Crystal, System, Functional, Remark, Absolute ⁶⁷Zn C_Q (mean of 6 sites where that metal is Zn) [MHz], ⁶⁷Zn C_Q magnitude (min of 6 Zn sites) [MHz], Maximum magnitude of the ⁶⁷Zn quadrupolar coupling constant C_Q over 6 sites where that atom is Zn [MHz], "Site-to-site variation in the absolute ⁶⁷Zn quadrupole coupling constant C_Q (1σ, 6 zinc sites) [MHz]", Site-averaged magnitude of the ⁷¹Ga NMR quadrupolar coupling C_Q (11 such Ga sites) [MHz], Minimum absolute ⁷¹Ga quadrupolar coupling constant C_Q among 11 sites where that atom is Ga [MHz]
amorphous InGaZnO4 (cooled at 3 K/ps), metal with a share of the trapped electrons at interstitial H (charge -1; with two electrons trapped on metals), HSE06 on r²SCAN geometries, such values missed their lab check; a learned potential made the glass; some sites may ionize in a larger cell; most sites include a lasting rearrangement of the glass; most sites are probably less stable than at charge +1, 24.6, 8.5, 48.2, 13.1, 21.2, 7.9